Within ωB97M-V/SMD//B3LYP-D4, Zn(OH)(H2O)2-OGa(OH)2(H2O) in an aqueous medium (reactant state, dash marks the bond to be attacked) is found to have a Wiberg bond index of the Zn–O bond to the leaving group of 0.14, an IAO charge on the central Zn atom of 1.56 e, an IAO charge q(O) of the leaving atom of -0.97 e, a HOMO energy level (E_HOMO) of -10.347 eV and a lowest unoccupied molecular orbital (LUMO) energy (state may be diffuse) of 0.293 eV.